## Y4RuPt3 [P4/mmm], (110) surface, 4.8 Å film
hybrid DFT (HSE06) results
average DOS within approximately ±0.2 eV of the Fermi level: 0.494 states/eV per atom

## VNbO4(001) slab [C2/m, #12], t_film = 12.5 Å
DFT-PBEsol results
average DOS within approximately ±0.2 eV of the Fermi level: 0.573 states/eV per atom
electron spin polarization in an energy window around E_F: 94.35 %
maximum spin magnetic moment on a single atom: 1.450 Bohr magnetons

## Ca2MgPt2 [Immm, #71]
DFT-PBEsol results
formation enthalpy: -0.8 eV per atom

## Rb4Fe2S5 [P-1]
DFT-PBEsol results
remark: not the ground state
a-axis lattice constant: 7.368 Å
b-axis length: 8.340 Å
c-axis length: 10.20 Å